First-principles data

r2SCAN+rVV10 run on isolated tungsten adatom on the (111) surface of gold subjected to 1.5% tensile biaxial strain finished: ΔE(hcp − fcc) = 0.005 eV